formula & system & theory & remark & isotropic average Tr(A)/3 of the ⁶⁹Ga hyperfine tensor [MHz] & ⁶⁹Ga principal HFCC (smallest in magnitude) [MHz] & ⁶⁹Ga hyperfine tensor eigenvalue of second-largest magnitude [MHz] & largest-magnitude principal value of the ⁶⁹Ga hyperfine tensor [MHz] \\
\hline
Ga-Zn-O in the amorphous phase (Ga:Zn at. ratio 5:1) & Ga atom (neighbours O at 1.82, 1.86 and 1.88 Å; nearest metal Ga at 2.67 Å; 2.57 Å from the defect) with the most spin in its sphere at an O vacancy holding one H (charge 0; as H on metal; the missing O was bonded to 2 Ga and 1 Zn; nearest metals Ga at 1.8 Å, Zn at 2.0 Å, Ga at 2.2 Å, Ga at 2.6 Å and Ga at 2.8 Å) & LAK on r2SCAN geometries & not checked against measurements; a learned potential made the glass; it may ionize in a larger cell; the isotropic part lacks core polarization; this form is never the stable one in HSE06 & 1791 & 1725 & 1727 & 1920 \\
amorphous In-Ga-Zn-O (In:Ga:Zn = 1:4:1) & Ga atom (neighbours O at 1.90, 1.92, 1.97 and 2.07 Å; nearest metal In at 3.11 Å; 1.79 Å from the defect) with the most spin in its sphere at an O vacancy (charge +1; the missing O was bonded to 3 Ga; nearest metals Ga at 1.8 Å, Ga at 2.1 Å, Ga at 3.0 Å, Zn at 3.1 Å and Ga at 3.5 Å) & r²SCAN & not checked against measurements; a learned potential made the glass; this method's Ga and In couplings were 30 to 70% too small in two measured radicals; the isotropic part lacks core polarization; this form is never the stable one in HSE06 & 2427 & 2362 & 2363 & 2556 \\